DFT results

Crystal & Symmetry & Method & Total magnetic moment per atom [μB/atom] \\
\hline
Cl$_{2}$Gd$_{2}$Ge & P$\bar{3}$m1 & r2SCAN+rVV10 & 0.0 \\